First-principles data

InGa₆P₃NSb₃ (space group #8)
functional: PBEsol
remark: doubtful: the cell and its end members may not have kept one structure
mixing enthalpy with respect to Cm InGa₆P₄Sb₃ and Cm InGa₆N₄Sb₃: 35.87 meV atom⁻¹